DFT results

the reactant complex of the gas-phase oxidative addition Rh(C2H4)Cp + H2S → RhH(C2H4)Cp(SH), singlet
functional: ωB97X-D3(BJ)
length of the S–H bond that is cleaved in the reaction: 1.35 Å
S-H Mayer bond order (bond broken by the reaction): 0.94
distance between the Rh and S atoms that become bonded in the reaction: 2.28 Å
MBO of the Rh–S bond that forms in the reaction: 0.68
distance between the Rh and H atoms that become bonded in the reaction: 3.00 Å
MBO of the Rh–H bond that forms in the reaction: 0.00

reactant complex of the gas-phase oxidative addition Rh(EtCp)(CO) + H2S → RhH(EtCp)(SH)(CO), spin singlet
functional: ωB97X-D3(BJ)
length of the S–H bond that is cleaved in the reaction: 1.35 Å
S-H Mayer bond order (bond broken by the reaction): 0.94
distance between the Rh and S atoms that become bonded in the reaction: 2.29 Å
MBO of the Rh–S bond that forms in the reaction: 0.70
distance between the Rh and H atoms that become bonded in the reaction: 3.02 Å
MBO of the Rh–H bond that forms in the reaction: 0.00